Computed values

VWO₅ in I4mm, tetragonal, at a pressure of 2.5 GPa; r2SCAN; lattice constant a 5.084 Å; lattice constant c 8.809 Å; density ρ 4.592 g/cc; average distance from each atom to its closest neighbor 1.806 Å; minimum first-shell distance around W 1.807 Å; longest W–X distance (X = first-shell neighbor) 1.867 Å